Calculated properties

formula  space group  theory  remark  energy of mixing from MgAu and MgLi in the Pm-3m structure [meV/atom]
Mg$_3$Li$_2$Au  P-3m1, #164  DFT-PBE  doubtful: it includes the strain energy of another functional's geometry  -82.52